Calculated properties

Compound, Symmetry, System, Functional, Surface energy γ [J/m^2]
TaWCo4(10-10) surface, "P6_3mc, hexagonal", 12.1 Å film, r²SCAN, 3.15
sodium metagallate (NaGaO2), "Pna2_1, orthorhombic", "(010) slab, 3.6 Å film", r²SCAN, 1.22